formula  space group  system  theory  result
AlGa2InAs4  Pmm2, No. 25  -  CAM-B3LYP  theoretical minimum direct band gap 3.706 eV
MoHfSi2C4  P3m1, No. 156  (0001) in-plane biaxial strain of +1%  DFT-PBEsol  energy difference ΔE with respect to the unstrained lattice 2.925 meV/atom; half-trace of the in-plane stress tensor (compression negative) 3.765 GPa